| compound | space group | theory | theoretical energy gap [eV] | experiment |
|---|---|---|---|---|
| BeSnN2 | Pna21 | r²SCAN+rVV10 | 1.79 | - |
| BaSr₂Tc₃O₉ | I4/mmm | HSEsol | 2.68 | - |
| LBO (LBO) | Pna2₁ | DFT (r2SCAN) | 7.16 | band gap = 7.75 eV (298 K, direct) |
| YScO3 | Ibca | hybrid DFT (HSE06) | 5.63 | YScO3 (amorphous): band gap = 6.0 eV (film) |
| Heusler Co₂MnSb | Fm3̄m | DFT (r2SCAN) | 0.00 | - |
| Ba₂SiAs₄ | I4̄2d | hybrid DFT (HSE06) | 1.21 | - |
| Mg₂FeScMo₂O₈ | Pmma | hybrid DFT (HSE06) | 1.70 | - |
| HgZnAs₄ | P4₁ | hybrid DFT (HSE06) | 1.10 | - |
| Fe₂Be₁₃B | R3̄m | DFT (r2SCAN) | 0.00 | - |
| BiSc3O6 | P21/c | r²SCAN+rVV10 | 3.74 | - |
| In₂VTe₄ | P3̄m1 | hybrid DFT (HSE06) | 1.13 | - |
| ZnSeF6 | P63mc | r²SCAN+rVV10 | 4.69 | - |
| Mn₁₃O₁₆(PO₄)₂ | I4₁22 | hybrid DFT (HSE06) | 1.66 | - |
| Hf3CN | R3m | DFT (r2SCAN) | 0.00 | - |
| W₂Re₁₀C₇ | R3̄m | DFT (r2SCAN) | 0.00 | - |
| MnSe2 | Pnnm | hybrid DFT (HSE06) | 0.56 | - |
| SbI₂Cl | P1 | r²SCAN+rVV10 | 2.47 | - |
| Sc₆MnNi | Fm3̄m | DFT (r2SCAN) | 0.00 | - |
| Zn2AuInO4 | R-3m | DD-r²SCANH with spin-orbit coupling | 1.58 | - |
| Ga₂B₃ | P3̄m1 | DFT (r2SCAN) | 0.00 | - |
| CuPI₅ | Pnnm | r²SCAN+rVV10 | 0.92 | - |
| TlTeF5 | Pnma | hybrid DFT (HSE06) | 5.78 | - |
| NaSbO₃ (sodium metaantimonate) | Ima2 | DD-RSH-CAM with spin-orbit coupling | 6.12 | NaSbO3 (ilmenite, R-3): band gap = 3.6 eV |
| CuO | C2/c | r²SCANh | 2.40 | - |